Computed values

| Compound | Case | Theory | Remark | Bader partial charge on the reacting Pt atom in the transition-state structure [e] | Bader partial charge on the reacting C atom in the transition-state structure [e] | Bader partial charge on the reacting H atom in the transition-state structure [e] |
|---|---|---|---|---|---|---|
| Pt(111) (clean surface) | reaction Hf(OiPr)4 → C12H27HfO4* + H* (by C-H scission; Hf(OiPr)4 = tetraisopropoxohafnium), 1.67 nm² supercell | r2SCAN+rVV10 | its electronic state is in doubt | -0.02 | 0.81 | -0.03 |